{"formula": "RbVOBrCl3", "sg": "P1", "xc": "WC", "remark": "doubtful: it includes the strain energy of another functional's geometry", "enthalpy of mixing ΔH_mix from the C2 end members RbVOBr4 and RbVOCl4 [meV per atom]": 1.397}